Computed values

- cubic LaPb3(110) with a pyrite-type PdAs2(110) overlayer: r2SCAN+rVV10 work of separation 1.73 J/m², shortest distance across 2.79 Å, contact potential 1.53 eV